Computed values

DFT (PBEsol) predicts that InPd₆Y₂ (P-3m1) has a ΔHf of -0.7 eV/atom.

DFT (r2SCAN) predicts that Si₃CO₈ (C2) has a ΔHf of -2.4 eV/atom.

DFT (r2SCAN) predicts that Ac₂ZnO₄ (I4/mmm) has a ΔHf of -3.1 eV/atom.

hybrid DFT (HSE06) gives CoFeBaP₂ (C2) (remark: doubtful: it includes the strain energy of another functional's geometry) a ΔHf of -0.5 eV/atom.

MS1 predicts that Ir2Co2PtAl5 (C2/m) (remark: doubtful: it includes the strain energy of another functional's geometry) has a ΔHf of -0.9 eV/atom.

DFT (r2SCAN) gives Ni₅Pd₄ (I4/m) a ΔHf of 0.1 eV/atom.

r2SCAN+rVV10 predicts that WTiSe3Te (P-3m1) has a ΔHf of -0.7 eV/atom.

MS-PBEl predicts that Ag₅Ni₃ (Cmmm) (spins ferromagnetic) (remark: doubtful: it includes the strain energy of another functional's geometry) has a ΔHf of 0.3 eV/atom.

BEEF-vdW gives Bi₂AuCuBa₄ (P4/mmm) a ΔHf of -0.8 eV/atom.

hybrid DFT (HSE06) gives HgCu₂SiS₂TeSe (P1) a ΔHf of -0.4 eV/atom.

DFT (LDA) gives SnCdP₂ (P-4m2) (remark: doubtful: it includes the strain energy of another functional's geometry) a ΔHf of -0.1 eV/atom. Measurements on SnCdP2 (I-42d) find a formation enthalpy of -89.8 kJ/mol.

r2SCAN+D3(BJ) predicts that NbS2 (Pa-3) has a ΔHf of -0.9 eV/atom. Experiment gives NbS2 (phase not stated) a formation enthalpy of -356 kJ/mol (298.15 K).

DFT (r2SCAN) gives Mg₂PbSeTe₂ (P3m1) a ΔHf of -0.9 eV/atom.

DFT (LDA) predicts that Ni₄Co (I4/mmm) has a ΔHf of 0.0 eV/atom.

BLYP predicts that LaTlSeTe (R3m) has a ΔHf of -1.4 eV/atom.

hybrid DFT (HSE06) gives Ga₄NiCo₂Ir (R-3m) (remark: doubtful) a ΔHf of -0.4 eV/atom.